{"compound": "HfNi2Si3Ti2", "space_group": "Pm", "method": "r2SCAN meta-GGA", "lattice parameter a [Å]": 4.683, "unit-cell parameter b [Å]": 3.699, "c-axis length [Å]": 6.725}
{"compound": "F8SiZn2", "space_group": "C2/m", "method": "r2SCAN meta-GGA", "lattice parameter a [Å]": 8.735, "unit-cell parameter b [Å]": 6.462, "c-axis length [Å]": 4.206, "density ρ [g/cm^3]": 4.349, "mean NN distance [Å]": 1.803, "cell angle beta (conventional cell) [degrees]": 90.60}
{"compound": "Na3NpO4", "space_group": "Fmmm", "system": "point defect N_O (site 2 of 3), 1 out of 16", "method": "DFT (PBEsol)", "lattice parameter a [Å]": 6.587, "unit-cell parameter b [Å]": 9.673, "c-axis length [Å]": 13.19, "average distance from the impurity site to the 6 nearest atoms [Å]": 2.372, "relative variation of the volume per atom [%]": 0.093}
{"compound": "BaCa2MgO8Si2", "space_group": "P-3", "system": "point defect S_O (4-fold site), 4.17% S-doped", "method": "HSE06 hybrid DFT", "lattice parameter a [Å]": 5.493, "c-axis length [Å]": 6.861, "⟨dNN⟩ at the dopant site [Å]": 2.079, "relative variation of the volume per atom [%]": 4.036}
{"compound": "Cu3Au-type Cu3Pt", "system": "point defect Rh_Pt, 1 out of 8", "method": "r2SCAN meta-GGA", "lattice parameter a [Å]": 3.679, "average distance from the impurity site to the 12 nearest atoms [Å]": 2.589, "relative variation of the volume per atom [%]": -0.372}
{"compound": "Mo7V", "space_group": "R-3m", "method": "r2SCAN meta-GGA", "lattice parameter a [Å]": 8.843, "c-axis length [Å]": 10.85}
{"compound": "NbSn2", "space_group": "I4/mcm", "lab value": "NbSn2 (Fddd): density 8.08 g/cm³", "method": "r2SCAN meta-GGA", "lattice parameter a [Å]": 6.955, "c-axis length [Å]": 5.571, "density ρ [g/cm^3]": 8.142, "mean NN distance [Å]": 2.903, "minimum nearest-neighbour distance [Å]": 2.786}
{"compound": "Ag2AsCuS4", "space_group": "I-4", "method": "r2SCAN meta-GGA", "lattice parameter a [Å]": 5.699, "c-axis length [Å]": 10.33}
{"compound": "PbSe2", "space_group": "I4/mcm", "system": "vanadium dopant on a lead site, 25% V-doped", "method": "r2SCAN meta-GGA", "lattice parameter a [Å]": 6.311, "c-axis length [Å]": 7.556, "average distance from the impurity site to the 8 nearest atoms [Å]": 2.843, "relative variation of the volume per atom [%]": -8.051}
{"compound": "AgCsS3", "space_group": "C2/c", "method": "r2SCAN meta-GGA", "lattice parameter a [Å]": 6.143, "unit-cell parameter b [Å]": 13.37, "c-axis length [Å]": 7.599}
{"compound": "FeIn8Y2", "space_group": "Cmmm", "method": "DFT (PBEsol)", "remark": "not the ground state; doubtful", "lattice parameter a [Å]": 6.366, "unit-cell parameter b [Å]": 6.390, "c-axis length [Å]": 12.07}
{"compound": "Al4PdY5", "space_group": "P4/mmm", "method": "r2SCAN meta-GGA", "lattice parameter a [Å]": 3.574, "c-axis length [Å]": 18.02, "density ρ [g/cm^3]": 4.753, "mean NN distance [Å]": 3.093, "minimum nearest-neighbour distance [Å]": 3.042}